Task: estimate the HISS result for Co3CuAg4 in No. 156.
Answer: magnetization M 0.77 Bohr magnetons per atom

Task: estimate the DFT-LDA result for K6OSe2 in P-3m1.
Answer: me* 0.27 m₀

Task: estimate the EAM (force field) result for Co2Cu4Al in No. 160.
Answer: Voigt–Reuss–Hill shear modulus 36.89 GPa, Young's modulus (Voigt–Reuss–Hill average) 99.08 GPa, elastic modulus C11 169.7 GPa, elastic modulus C12 78.76 GPa, elastic modulus C13 61.88 GPa and elastic modulus C33 203.8 GPa

Task: estimate the SevenNet-0 (machine-learned potential) result for Fe5Ni4Si3 in No. 44.
Answer: softest optical mode frequency at q = 0 (negative if unstable) -56.53 cm^-1